{"compound": "a-Si₀.₅₃N₀.₃H₀.₁₇ (ρ = 2.178 g/cm³)", "method": "r²SCAN+rVV10", "remark": "a learned potential made the glass", "ion-clamped dielectric constant": 6.49, "static dielectric constant ε0": 9.06}
{"compound": "amorphous Hf91Sc9 oxynitride with 29% N", "method": "r²SCAN+rVV10", "remark": "a learned potential made the glass", "ion-clamped dielectric constant": 5.32, "static dielectric constant ε0": 22.5}
{"compound": "a-La₂O₃-SrO-ZrO₂-TiO₂ (26.4 mol% SrO, 23.6 mol% ZrO₂ and 11.1 mol% TiO₂, balance La₂O₃)", "method": "r²SCAN+rVV10", "remark": "a learned potential made the glass", "ion-clamped dielectric constant": 4.18, "static dielectric constant ε0": 24.8}
{"compound": "amorphous La₂O₃/B₂O₃-doped SiO₂ (18.6 mol% La₂O₃ and 5.6 mol% B₂O₃)", "method": "r²SCAN+rVV10", "remark": "a learned potential made the glass", "ion-clamped dielectric constant": 2.85, "static dielectric constant ε0": 9.66}
{"compound": "a-Si₀.₇₅Zr₀.₂₅O₁.₆₁N₀.₂₆", "method": "r²SCAN+rVV10", "remark": "a learned potential made the glass", "ion-clamped dielectric constant": 2.98, "static dielectric constant ε0": 7.32}
{"compound": "a-SnO₂-SiO₂-ZnO-In₂O₃ (30.9 mol% SiO₂, 16 mol% ZnO and 6.4 mol% In₂O₃, balance SnO₂)", "method": "r²SCAN+rVV10", "remark": "a learned potential made the glass", "ion-clamped dielectric constant": 3.63, "static dielectric constant ε0": 12.2}
{"compound": "a-TiO₂-ZrO₂ (32 mol% ZrO₂, balance TiO₂)", "method": "r²SCAN+rVV10", "remark": "a learned potential made the glass", "ion-clamped dielectric constant": 5.22, "static dielectric constant ε0": 28.0}
{"compound": "a-Se₃₇Sb₂₅Te₂₅Ge₁₃", "method": "r²SCAN+rVV10", "remark": "a learned potential made the glass", "ion-clamped dielectric constant": 11.7, "static dielectric constant ε0": 26.2}
{"compound": "amorphous Hf77Ti13Si10 oxide", "method": "r²SCAN+rVV10", "remark": "a learned potential made the glass", "ion-clamped dielectric constant": 4.31, "static dielectric constant ε0": 18.9}
{"compound": "amorphous Si55Y36Ca9 oxynitride with 53% N", "method": "r²SCAN+rVV10", "remark": "a learned potential made the glass", "ion-clamped dielectric constant": 3.94, "static dielectric constant ε0": 13.0}
{"compound": "a-As₄₈Se₃₅In₁₇", "method": "r²SCAN+rVV10", "remark": "a learned potential made the glass", "ion-clamped dielectric constant": 11.2, "static dielectric constant ε0": 19.1}
{"compound": "amorphous Al82Zr13Ta5 oxide", "method": "r²SCAN+rVV10", "remark": "a learned potential made the glass", "ion-clamped dielectric constant": 3.23, "static dielectric constant ε0": 10.9}